Simulation summary

compound, space group, system, theory, remark, result
InSb3S6, Cmc21, -, HSE06+D3, -, magnetic moment 0.00 μB per atom
SiP4Se2, P-1, -, r2SCAN+rVV10, -, volume 24.6 Å³ per atom
LiAg6Au, P4/mmm, -, r²SCAN, -, bulk modulus 95 GPa
Ba7Cd2Zn4Hf4O21, Cm, -, DD-RSH-CAM with spin-orbit coupling, -, computed excess of the least direct gap over the band gap by DD-RSH-CAM 0.10 eV
Ti6NbVCN7, R3m, -, r²SCAN, -, volume 9.6 Å³ per atom
CuAsTe, C2/c, -, r2SCAN+rVV10, -, formation energy -0.01 eV per atom
Ba2Hg(BO3)2, Pbcn, -, r2SCAN0, -, magnetic moment 0.00 μB per atom
SrNdGaGeO6, P-1, -, r²SCAN, -, volume 11.3 Å³ per atom
MgCrRhS4, Imma, -, r²SCAN, -, largest atomic moment 2.75 μB; magnetisation 0.00 T; lead of parallel spins over the best other order -9 meV per magnetic atom
Sn4Sb3, R-3m, -, rev-vdW-DF2, -, magnetic moment 0.00 μB per atom
K2SnSi3O9·H2O, P21/c, -, r²SCAN, -, magnetic moment 0.00 μB per atom
ordered Mg0.5Cd0.5O, R-3m, -, G0W0 with spin-orbit coupling, -, computed band gap 3.41 eV
Zn2SiS2, Cm, (2 0 1) slab, r²SCAN, may be polar, surface energy 1.01 J/m²
PbSnTe2, R3m, -, HSE06, -, computed band gap 0.83 eV
Na2BiSbSe4, Cm, -, G0W0@r2SCAN (with r2SCAN's spin-orbit coupling added), -, computed least direct gap by G0W0 with spin-orbit coupling 1.37 eV; computed excess of the least direct gap over the band gap by G0W0 with spin-orbit coupling 0.25 eV
(Se4S2)(Se6)2, P-1, -, r²SCAN, -, volume 29.3 Å³ per atom
MnFeNi2B4, Pm, -, r²SCAN, -, magnetic moment 0.00 μB per atom
argutite (GeO2), -, (1 0 0) slab, r²SCAN, -, ionization energy 8.71 eV
SrTa3O8, Amm2, -, r²SCAN, -, least plasma energy over polarisations 0.53 eV; ratio of the second-greatest to the greatest of the three principal plasma energies 0.47; share of sunlight that a flat surface absorbs 69 %; transmittance of daylight through a film 10 nm thick 89 %; plasmonic quality −ε1/ε2 at 633 nm 0.00; reflectance at 633 nm 20 %
SmHgW2O8, P-1, -, r2SCAN+rVV10, -, bulk modulus 60 GPa
PtAl3O6H2, P-3m1, -, r²SCAN, -, contrast of the reflectance between polarisations at 555 nm 2 points
CuAg2Zn3, P-62m, -, r²SCAN, -, "spin polarisation of the current, negative for the minority spin 0.00 %; lowest plasma frequency of any direction 5.99 eV; highest plasma frequency of any direction 6.75 eV; resistivity times mean free path 13.8 10⁻¹⁶ Ω m²; resistivity times mean free path, along the best axis 13.3 10⁻¹⁶ Ω m²; resistivity times mean free path, along the worst axis 15.2 10⁻¹⁶ Ω m²"
Li2Ni3O5, R-3m, -, r²SCAN, the magnetic order is undecided, magnetic moment 0.40 μB per atom
Al2B, P-3m1, spin-orbit: if heavy, r²SCAN, -, "logarithmic mean energy of the phonons that couple in r2SCAN, with any correction for spin-orbit coupling 28.6 meV; London penetration depth without defects in r2SCAN, with any correction for spin-orbit coupling 25 nm; coherence length without defects in r2SCAN, with any correction for spin-orbit coupling 851 nm; spread of the superconducting gap over the Fermi surface in r2SCAN, with any correction for spin-orbit coupling 56 %; product of λ and the phonons' mean square energy in r2SCAN, with any correction for spin-orbit coupling 675 meV²"